Computed values

With r2SCAN meta-GGA, we obtain for InGa3N2As2 (R3m, rhombohedral) a cell volume per atom of 17.9 A^3/atom.
With EAM (force field), we obtain for PdNi5 (C2/m, monoclinic) a cell volume per atom of 11.6 A^3/atom.
With DFT (PBEsol), we obtain for LaNi2Al2 (P4/nmm, tetragonal) a cell volume per atom of 17.2 A^3/atom.
Calculations on HfRu2Cu (P4/mmm, tetragonal) (under an applied pressure of 12 GPa) with PET-OMat-S (machine-learned potential) yield a cell volume per atom of 14.1 A^3/atom.
Calculations on Y3Co2Sn4 (P-6, hexagonal) with PET-OMat-S (machine-learned potential) yield a cell volume per atom of 21.9 A^3/atom.
With HSE06 hybrid DFT, we obtain for LaAlSiO (P63mc, hexagonal) (under an applied pressure of 5 GPa) a cell volume per atom of 18.7 A^3/atom.
With r2SCAN+D3(BJ), we obtain for AuGaSSe (P3m1) a cell volume per atom of 22.4 A^3/atom.
Calculations on Ti3TeSe (Cmcm, orthorhombic) with rev-vdW-DF2 yield a cell volume per atom of 20.5 A^3/atom.